When a neutral palladium-on-zinc antisite defect (PdZn) (next to 2 Pd and 10 Zn) in Zn$_{7}$Pd (space group Fm$\bar{3}$m) (32-atom cell, Pd-rich) is calculated with GGA-PBEsol (remark: doubtful), the formation energy is -1.59 eV.

We ran revTPSS on a neutral Sb vacancy in CoSb2O6 (space group P-31m) (27-atom cell, from the pure elements) (remark: not the ground state; doubtful: it includes the strain energy of another functional's geometry) and found that its formation energy is 7.49 eV.

When a neutral palladium-on-zinc antisite defect (PdZn) in ZnPd$_{5}$Nb (space group P4/mmm) (28-atom cell, from the pure elements) is calculated with GGA-PBEsol, the formation energy is 2.25 eV.

We ran HSE on a neutral missing antimony atom (VSb) (site 4 of 4) in AlGa$_{5}$As$_{2}$Sb$_{4}$ (space group Cm) (36-atom cell, from the pure elements) (remark: doubtful: it includes the strain energy of another functional's geometry) and found that its formation energy is 3.04 eV.

We ran r²SCAN on a neutral missing sulfur atom (VS) (site 2 of 5) in ordered CdS$_{0.625}$Te$_{0.375}$ (space group Cm) (32-atom cell, from the pure elements) and found that its formation energy is 3.07 eV.

We ran GGA-PBEsol on a neutral Pd interstitial in LaPdMnGe2 (space group I-4m2) (25-atom cell, from the pure elements) and found that its formation energy is 1.71 eV.

When a neutral Au vacancy (9-fold site) in SrMg6Au4 (space group P-6m2) (33-atom cell, from the pure elements) is calculated with GGA-PBEsol, the formation energy is 2.05 eV.

We ran r²SCAN on a neutral Si vacancy (site 4 of 4) in SnSi4 (space group Imma) (50-atom cell, Si-rich) and found that its formation energy is 2.15 eV.

When a neutral interstitial hydrogen atom (H$_{i}$) in Sn$_{2}$Ge$_{2}$SSe$_{7}$ (space group Pm) (24-atom cell, from the pure elements) is calculated with LDA (remark: doubtful: it includes the strain energy of another functional's geometry), the formation energy is -0.31 eV.

When a neutral copper-on-indium antisite defect (CuIn) in InCu$_{4}$Gd (space group F$\bar{4}$3m) (24-atom cell, from the pure elements) is calculated with r²SCAN, the formation energy is 0.90 eV.

When a neutral antimony-on-phosphorus antisite defect (SbP) in GaIn$_{5}$P$_{4}$Sb$_{2}$ (space group C222) (24-atom cell, from the pure elements) is calculated with MS1 (remark: doubtful: it includes the strain energy of another functional's geometry), the formation energy is 0.46 eV.

We ran mBEEF on a neutral missing magnesium atom (VMg) (site 2 of 2) in BiAlMg$_{2}$O$_{6}$ (space group R3) (40-atom cell, from the pure elements) (remark: doubtful: it includes the strain energy of another functional's geometry) and found that its formation energy is 9.09 eV.

When a neutral F vacancy (site 2 of 3) in CrOF3 (space group P41) (40-atom cell, from the pure elements) is calculated with LDA (remark: doubtful: it includes the strain energy of another functional's geometry), the formation energy is 3.67 eV.

We ran PET-OMAD-S (machine-learned potential) on a neutral missing platinum atom (VPt) (next to 12 Pt) in Pt$_{7}$Ir (space group Fm$\bar{3}$m) (32-atom cell, Pt-rich) and found that its formation energy is 0.71 eV.

We ran HSE06+D3(BJ) on a neutral iodine-on-chlorine antisite defect (ICl) in ZrI$_{2}$Cl (space group Amm2) (32-atom cell, from the pure elements) (remark: doubtful: it includes the strain energy of another functional's geometry) and found that its formation energy is 0.63 eV.

We ran r²SCAN on a neutral selenium-on-bismuth antisite defect (SeBi) in InBi$_{2}$Se$_{4}$I (space group C2/m) (24-atom cell, from the pure elements) and found that its formation energy is 2.37 eV.